Simulation summary

Formula & Space group & System & Functional & Result \\
\hline
quaternary Heusler MnFeCoGa & - & - & r2SCAN + spin-orbit coupling & Ga orbital moment for magnetization along [110] 0.002 μ_B \\
Ga4AlSb5 & R3m, no. 160 & Sb vacancy (VSb), site 3a at 0 0 0.25 & DD-RSH-CAM & (+/-) defect level above the top of the valence band 0.27 eV; (+/-) defect level below the bottom of the conduction band 0.80 eV; (-/3-) defect level above the top of the valence band 0.60 eV; (-/3-) defect level below the bottom of the conduction band 0.47 eV \\
CoW2Cl10 & Cc & - & DFT-HSE06 & maximum absolute site-projected moment within Co spheres 2.63 μ_B; maximum absolute site-projected moment within W spheres 1.76 μ_B \\
Pd2Ag3Au & P-3m1, no. 164 & - & DFT-r2SCAN & V_zz at the Au nucleus -3.16 ×10²¹ V/m²; asymmetry parameter η of the Au EFG tensor 0.00; absolute value of eQV_zz/h at the gold nucleus 41.8 MHz; highest Au NQR frequency 20.9 MHz \\